Compound	Symmetry	Theory	G [GPa]	Elastic modulus [GPa]
KTiAs (potassium titanium arsenide)	P4/nmm, no. 129	r2SCAN meta-GGA	7	18
Cu₃Sn₂Sb (copper tin antimonide)	P6₃/mmc, no. 194	r2SCAN meta-GGA	34	91
CsKAl2O4	Pbca	r²SCAN+rVV10	43	109
lithium hexafluoromanganate(IV)	R3, no. 146	r²SCAN+U	24	60
RbInAs₄ (rubidium indium arsenide)	C2, no. 5	r²SCAN+rVV10	14	34
Ta₂W₂B (tantalum tungsten boride)	Cmcm, no. 63	r2SCAN meta-GGA	138	356
inverse spinel nickel aluminate	Imma, no. 74	r²SCAN+U+rVV10	119	305
intermetallic LiPdGa₂	Fm3̄m, no. 225	r2SCAN meta-GGA	33	90
Mg₁₅NiO₁₆ (magnesium nickel oxide)	P4/mmm, no. 123	r²SCAN+U	134	317
SrPt4P6	C2/c	r2SCAN meta-GGA	79	202
strontium iodate	P2₁, no. 4	r²SCAN+rVV10	21.5	54.8
intermetallic Sc₂TcCu	P4/mmm, no. 123	r2SCAN meta-GGA	36	98
Zn₇O₆S	C2, no. 5	r2SCAN meta-GGA	40	110
CuCd₃AlTe₅ (copper cadmium aluminum telluride)	C222₁, no. 20	r²SCAN+rVV10	17	46
V₂Au₃N (vanadium gold nitride)	P3̄m1, no. 164	DFT (PBEsol)	57	155
TiVO₃ (titanium vanadium oxide)	R32, no. 155	r²SCAN+U	86	226
rhodium vanadate	Cc, no. 9	r²SCAN+U	64	170
Hg3ZnS4	Pmn21	r²SCAN+rVV10	17	48
Cu₂TiVMo₂O₁₂	P1, no. 1	r2SCAN meta-GGA	72	185
K₄HgNiO₄ (potassium mercury nickel oxide)	I4₁/amd, no. 141	r²SCAN+U	16	42
Cs₄FeRuO₆ (cesium iron ruthenium oxide)	C2, no. 5	r²SCAN+U	19	51
HfVO₃ (hafnium vanadium oxide)	R3̄, no. 148	r²SCAN+U	72	190
Fe5Co7Si4	P-43m	r2SCAN meta-GGA	123	316
HfGeI₆	R3, no. 146	r2SCAN meta-GGA	6	14
Hf₃V₄O₁₆ (hafnium vanadium oxide)	I4̄2d, no. 122	r²SCAN+U	48	128
Mg3NiO4	I4/mmm	r²SCAN+U+rVV10	133	320
W4P3Te2	R3m	r²SCAN+D4	57	140
Ti2Fe4GaAs	P4/mmm	r2SCAN meta-GGA	140	348
Li₃Se₄ (lithium selenide)	P1̄, no. 2	r²SCAN+rVV10	11	29
Zn₄H₂SCl₄	Cmc2₁, no. 36	r2SCAN meta-GGA	11	29
NaLaScTaO₆	Pc, no. 7	DFT-LDA	85	218
HgWS₂ (mercury tungsten sulfide)	R3m, no. 160	r²SCAN+rVV10	23	60